First-principles data

Calculations on a recoiling Si atom in elemental silicon (Si) in No. 227 (bonded to 4 Si, 144-atom cell at 0 K, kicked about 3° off [311], 32° from pointing at a bonded neighbour, on a line that passes 1.2 Å from the Si atom 2.0 Å ahead, one trajectory after a recoil of 11.9 eV) with r²SCAN (remark: not checked against measurements) yield a potential energy over the perfect crystal's (at the trajectory's highest frame) of 10.73 eV.
With r2SCAN molecular dynamics, we obtain for a recoiling O atom in MgO in Fm-3m (bonded to 6 Mg, 184-atom cell at 0 K, kicked along [-0.73 -0.14 -1], 37° from pointing at a bonded neighbour, on a line that passes 0.6 Å from the O atom 2.9 Å ahead, one trajectory after a recoil of 27.1 eV) a potential energy over the perfect crystal's (at 2.49 fs) of 1.38 eV, a potential energy over the perfect crystal's (at 3.74 fs) of 3.28 eV, a potential energy over the perfect crystal's (at 5.66 fs) of 7.59 eV, a potential energy over the perfect crystal's (at 8.45 fs) of 11.95 eV, a potential energy over the perfect crystal's (at 12.72 fs) of 12.45 eV and a potential energy over the perfect crystal's (at 19.03 fs) of 13.86 eV.
With r2SCAN molecular dynamics, we obtain for a recoiling Al atom in aluminum(III) oxide (Al2O3) (corundum structure, bonded to 6 O, 190-atom cell at 0 K, kicked along [1 -0.12 -0.88 -0.05], 38° from pointing at a bonded neighbour, on a line that passes 0.8 Å from the Al atom 2.7 Å ahead, one trajectory after a recoil of 81 eV) a potential energy over the perfect crystal's (at 36.03 fs) of 48.14 eV, a potential energy over the perfect crystal's (at 53.93 fs) of 54.73 eV, a potential energy over the perfect crystal's (at 81.34 fs) of 49.17 eV, a potential energy over the perfect crystal's (at 121.72 fs) of 44.98 eV, a potential energy over the perfect crystal's (at 180.77 fs) of 39.79 eV and a potential energy over the perfect crystal's (at 271.66 fs) of 30.49 eV.
Calculations on a recoiling Si atom in carborundum (SiC) in No. 186 (4H polytype, on one of the polytype's inequivalent sites, bonded to 4 C, 192-atom cell at 0 K, kicked along [0.83 -1 0.17 -0.06], 51° from pointing at a bonded neighbour, on a line that passes 0.6 Å from the C atom 3.6 Å ahead, one trajectory after a recoil of 51.4 eV) with r2SCAN molecular dynamics yield a potential energy over the perfect crystal's (at 36.64 fs) of 37.00 eV, a potential energy over the perfect crystal's (at 55.07 fs) of 38.96 eV, a potential energy over the perfect crystal's (at 82.13 fs) of 35.10 eV, a potential energy over the perfect crystal's (at 123.72 fs) of 33.57 eV, a potential energy over the perfect crystal's (at 185.9 fs) of 29.98 eV and a potential energy over the perfect crystal's (at 276.83 fs) of 25.45 eV.